{"compound": "In3Se", "space_group": "Imm2", "method": "hybrid DFT (HSE06)", "density of states within about 0.2 eV of the Fermi level [states/eV per atom]": 0.266, "mean Fermi velocity [10⁵ m/s]": 9.847}